Task: estimate the a fit to the RPA's screening (on r2SCAN's bands) result for columbite-type SnO2.
Answer: screening wave vector 1.45 Å⁻¹

Task: estimate the a fit to the RPA's screening (on r2SCAN's bands) result for rhombohedral LaAlO3 in R-3c.
Answer: screening wave vector 1.50 Å⁻¹

Q: What does a fit to the RPA's screening (on r2SCAN's bands) give for Bi2SiO5 in No. 36?
A: The screening wave vector is 1.34 Å⁻¹.

Task: estimate the a fit to the RPA's screening (on r2SCAN's bands) result for W3TeS5 in No. 8.
Answer: screening wave vector 1.36 Å⁻¹

Q: What does a fit to the RPA's screening (on r2SCAN's bands) give for In2GaAlP4 in P-42c?
A: The screening wave vector is 1.21 Å⁻¹.

Task: estimate the a fit to the RPA's screening (on r2SCAN's bands) result for Mg3BeTe4 in No. 31.
Answer: screening wave vector 1.11 Å⁻¹

Task: estimate the a fit to the RPA's screening (on r2SCAN's bands) result for ordered CuGa0.5Al0.5Te2 in No. 82.
Answer: screening wave vector 1.17 Å⁻¹

Task: estimate the a fit to the RPA's screening (on r2SCAN's bands) result for K6CdAs2Se in No. 166.
Answer: screening wave vector 1.05 Å⁻¹